DFT results

HfZr<sub>2</sub>Fe<sub>6</sub>Al<sub>3</sub> intermetallic (space group Immm); MACE-MPA-0 (machine-learned potential); formation energy: -0.3 eV/atom
NbNiAl<sub>2</sub> intermetallic (space group P4/mmm); PET-OMat-S (machine-learned potential); formation energy: -0.5 eV/atom
Ni5AgIn9 (space group P31m); r2SCAN meta-GGA; formation energy: -0.2 eV/atom
TaPt<sub>3</sub>TeSe<sub>7</sub> (space group Pm), freestanding sheet, layer count 1; rVV10; formation energy: -0.3 eV/atom